Computed values

| Compound | Case | Theory | Remark | In 1s BE shift (initial state only) vs. mean In BE of the defect-free film [eV] | Initial-state chemical shift of the In 1s XPS binding energy from the same atom's defect-free value [eV] |
|---|---|---|---|---|---|
| amorphous indium gallium zinc oxide with an atomic ratio of In:Ga:Zn = 10:1:1 | In atom (bonded to 6 O; 2.97 Å from the defect) at interstitial H (charge -1; as H on metal; nearest metals In at 1.9 Å, In at 1.9 Å, In at 2.4 Å, Zn at 2.7 Å and In at 3.0 Å) | DFT (r2SCAN) | not checked against measurements; a learned potential made the glass; usually not the lowest form at this charge; without the cell's charged background, about 0.2 eV higher per unit of positive charge; with the core hole its sign may differ | -0.46 | -0.07 |